We ran PET-OMat-S (machine-learned potential) on YAlAs₂ (P4/mmm) and found that its formation energy per atom is -0.71 eV per atom.
When ordered PtCuIn₀.₅Al₀.₅ (P6̄m2) is calculated with DFT-PBE, the formation energy per atom is -0.37 eV per atom.
We ran PET-MAD-S 1.6 (machine-learned potential) on ordered HfSi₁.₅Ge₂.₅ (I4̄m2) and found that its formation energy per atom is 0.31 eV per atom.
We ran DFT-PBEsol on ScAlN2 (P4/mmm) and found that its formation energy per atom is -1.56 eV per atom.
When PbRuSe₄ (Cmmm) is calculated with DFT-r2SCAN (remark: doubtful: it includes the strain energy of another functional's geometry), the formation energy per atom is -0.01 eV per atom.
When ordered HgS₀.₅Se₀.₂₅Te₀.₂₅ (P3m1) (P3m1 ordering, 30% unlike pairs) is calculated with DFT-PBE (remark: doubtful: it includes the strain energy of another functional's geometry), the formation energy per atom is -0.16 eV per atom.
We ran SevenNet-l3i5 (machine-learned potential) on Sc2ZnO4 (R3m) and found that its formation energy per atom is -2.85 eV per atom.
When ScCr₅Sn₂C₂ (I4/mmm) is calculated with DFT-r2SCAN (remark: doubtful: it includes the strain energy of another functional's geometry), the formation energy per atom is -0.04 eV per atom.
We ran DFT-PBE on TiMo3N4 (C2/m) (remark: doubtful: it includes the strain energy of another functional's geometry) and found that its formation energy per atom is -0.71 eV per atom.
We ran DFT-PBE on InAlO₃ (Pm3̄m) and found that its formation energy per atom is -1.84 eV per atom.
When ordered Sn₀.₁₂₅Si₀.₈₇₅ (Cm) is calculated with DFT-PBE (remark: doubtful: it includes the strain energy of another functional's geometry), the formation energy per atom is 0.10 eV per atom.
We ran DFT-r2SCAN on NbW₃S₈ (Imm2) (remark: doubtful: it includes the strain energy of another functional's geometry) and found that its formation energy per atom is -0.98 eV per atom.
We ran PET-OMat-S (machine-learned potential) on BaZrAl₆ (P4/mmm) and found that its formation energy per atom is -0.12 eV per atom.
We ran DFT-r2SCAN on Li₈PbGeO₈ (Amm2) (remark: doubtful: it includes the strain energy of another functional's geometry) and found that its formation energy per atom is -1.91 eV per atom.
We ran revTPSS on TaAl (Cmmm) and found that its formation energy per atom is -0.22 eV per atom. Experimentally, TaAl (phase not stated) has a formation enthalpy of -19.2 kcal/mol (298 K).
We ran DFT-PBE on CuPt-ordered GaP₀.₅As₀.₅ (R3m) and found that its formation energy per atom is -0.38 eV per atom.